DFT results

* LaMgGeH (space group P4/nmm, #129): r2SCAN size of the Mg NMR quadrupolar coupling C_Q 1.36 MHz, highest Mg NQR frequency 0.409 MHz, V_zz(Ge) 4.76 ×10²¹ V/m², EFG asymmetry (Ge) 0.00, size of the Ge NMR quadrupolar coupling C_Q 22.6 MHz, highest Ge NQR frequency 3.76 MHz
* KLiSeO₃·2H₂O (space group P1, #1): r2SCAN size of the Li NMR quadrupolar coupling C_Q 0.079 MHz, highest Li NQR frequency 0.042 MHz, V_zz(Se) -34.4 ×10²¹ V/m², EFG asymmetry (Se) 0.03
* KGeSe3 (space group P-1): r²SCAN+rVV10 size of the Ge NMR quadrupolar coupling C_Q 36.5 MHz, highest Ge NQR frequency 6.00 MHz
* SrLaIr₄Ge₄ (space group P4/mmm, #123): r2SCAN size of the La NMR quadrupolar coupling C_Q 48.2 MHz, highest La NQR frequency 10.3 MHz
* Ba₂In₂Ge₂As (space group C2/m, #12): r2SCAN size of the In NMR quadrupolar coupling C_Q 187 MHz, highest In NQR frequency 31.1 MHz, V_zz(Ge) -11.0 ×10²¹ V/m², EFG asymmetry (Ge) 0.09, size of the Ge NMR quadrupolar coupling C_Q 52.1 MHz, highest Ge NQR frequency 8.68 MHz
* La₂Ir₄Sb₃As (space group P-4m2, #115): r2SCAN size of the As NMR quadrupolar coupling C_Q 43.1 MHz, highest As NQR frequency 21.6 MHz
* TaNbPd₆ (space group Pmm2, #25): r2SCAN size of the Nb NMR quadrupolar coupling C_Q 41.8 MHz, highest Nb NQR frequency 6.96 MHz
* CsRb₂PbBr₅ (space group Immm, #71): r²SCAN+rVV10 size of the Rb NMR quadrupolar coupling C_Q 8.90 MHz, highest Rb NQR frequency 4.47 MHz, V_zz(Pb) 4.56 ×10²¹ V/m², EFG asymmetry (Pb) 0.43
* Li₂BaGeSe₂S₂ (space group C2, #5): r2SCAN size of the Ba NMR quadrupolar coupling C_Q 14.8 MHz, highest Ba NQR frequency 7.45 MHz, V_zz(Ge) 0.89 ×10²¹ V/m², EFG asymmetry (Ge) 0.96, size of the Ge NMR quadrupolar coupling C_Q 4.22 MHz, highest Ge NQR frequency 0.647 MHz
* BiMn2PtO8 (space group Cmmm): r²SCAN+U size of the Mn NMR quadrupolar coupling C_Q 14.5 MHz, highest Mn NQR frequency 4.33 MHz
* Ba₁₂Ga₃O₄ (space group Im-3, #204): r²SCAN+rVV10 size of the Ga NMR quadrupolar coupling C_Q 9.01 MHz, highest Ga NQR frequency 4.65 MHz, V_zz(O) 0.48 ×10²¹ V/m², EFG asymmetry (O) 0.00, size of the O NMR quadrupolar coupling C_Q 0.297 MHz, highest O NQR frequency 0.089 MHz
* Cu₂Au₅Zn (space group I4/mmm, #139): r2SCAN size of the Zn NMR quadrupolar coupling C_Q 2.20 MHz, highest Zn NQR frequency 0.661 MHz